r²SCAN run on AgMgGe2O6 [C2/c, no. 15] finished: calculated least direct gap = 0.68 eV
HSE run on K2UO2I4 [C2/m, no. 12] finished: calculated least direct gap = 2.59 eV, calculated band gap with spin-orbit coupling = 2.22 eV, calculated least direct gap with spin-orbit coupling = 2.28 eV
HSE run on AgInSnSe3 [Cmcm, no. 63] finished: calculated least direct gap = 1.23 eV, calculated band gap with spin-orbit coupling = 1.08 eV, calculated least direct gap with spin-orbit coupling = 1.23 eV
HSE run on K3Ti8O17 [Cm, no. 8] finished: calculated least direct gap = 1.31 eV
HSE run on RbErTe4 [P4/nbm, no. 125] (remark: 4f levels left out) finished: calculated least direct gap = 1.56 eV, calculated band gap with spin-orbit coupling = 0.58 eV, calculated least direct gap with spin-orbit coupling = 1.50 eV
HSE run on Li2PbSnBr6 [R3, no. 146] finished: calculated least direct gap = 3.96 eV, calculated band gap with spin-orbit coupling = 3.26 eV, calculated least direct gap with spin-orbit coupling = 3.30 eV
HSE run on C6H4CrErNO6 [P212121] (remark: 4f levels left out) finished: calculated least direct gap = 3.68 eV
r²SCAN+U+rVV10 run on RbCaCrCl6 [P-31c, no. 163] finished: calculated least direct gap = 3.08 eV
HSE run on Ag2CdSnSe2S2 [Fmm2, no. 42] finished: calculated least direct gap = 0.91 eV, calculated band gap with spin-orbit coupling = 0.88 eV, calculated least direct gap with spin-orbit coupling = 0.88 eV
HSE run on Ag5ScSe4 [C2/m] finished: calculated least direct gap = 0.38 eV, calculated band gap with spin-orbit coupling = 0.14 eV, calculated least direct gap with spin-orbit coupling = 0.35 eV
HSE run on Na2MnGaF8 [Cmmm, no. 65] finished: calculated least direct gap = 4.11 eV
r²SCAN+rVV10 run on CsRb3Ag2As2 [Pm, no. 6] finished: calculated least direct gap = 1.30 eV